Simulation summary

## AlNi (space group No. 221), unsupported Ø 1.94 nm nanowire with [110] axial orientation, made, 102 atoms per repeat, as Al51Ni51
DFT (r2SCAN) results
remark: this method missed its lab check on elements' work functions
work function: 4.48 eV